Simulation summary

Formula	Space group	Functional	Remark	Magnetization M [μB/atom]
CdAl12Sn5O24	P1, triclinic	r2SCANh	-	0.00
LiDyO2	R-3m, rhombohedral	r2SCAN+rVV10	4f moments left out	0.00
Cs2Ir2PtGe3	Cmcm, orthorhombic	r2SCAN	-	0.00
Y16Bi15Te17	P-42m	r2SCAN+rVV10	-	0.00
Ag3Al5S9	Cc, monoclinic	r2SCAN+rVV10	-	0.00
SrIn2As2	P63/mmc, hexagonal	r2SCAN+rVV10	-	0.00
Lu2MnMo2O12	Pbcn, orthorhombic	r2SCAN	the magnetic order is undecided	0.06
Ba5V3O12F apatite	-	r2SCAN	-	0.00
KNaBa2B12Se2	I-4m2	r2SCAN	-	0.00
Li8Sr3Ca3Si4N12	P2, monoclinic	r2SCAN	-	0.00
calcite-type YbBO3	-	r2SCAN	the magnetic order is undecided	0.20
Nb3Cu2Bi2	I4/mmm, tetragonal	r2SCAN	-	0.00
VO2F·H2O	P21, monoclinic	r2SCAN+rVV10	-	0.00
KHf2ZrC2O2	R-3m, rhombohedral	r2SCAN	-	0.00
Ca8Ge15RuO40	Pm, monoclinic	r2SCANh	the magnetic order is undecided	0.03
ZnPdO2	P42/mmc, tetragonal	HSE06	-	0.00